At the HSEsol level, AuGa (11-20) (space group P63/mmc, hexagonal) (slab thickness = 9.6 Å) (remark: doubtful: it includes the strain energy of another functional's geometry) shows a γ_surf of 1.01 J m-2.